[ωB97M-V//ωB97X-D3(BJ)] gas-phase dissociation ZrCp → Zr + Cp (remark: not checked against measurements; a ground state's spin is unsure; an atom's spin-orbit lowering may be too small): dissociation energy at 0 K = 3.98 eV